First-principles data

trigonal RhLiRbCsBr₆ (space group P3m1, trigonal), ε_biax = -1.5% in the (112̄0) plane / DFT-r2SCAN / ε_⊥ (normal to the (112̄0) plane) 0.749 %
NiAs-type TiSe (space group P63/mmc), +2% biaxial strain in the (11-20) plane / DFT-r2SCAN / ε_⊥ (normal to the (112̄0) plane) -1.702 %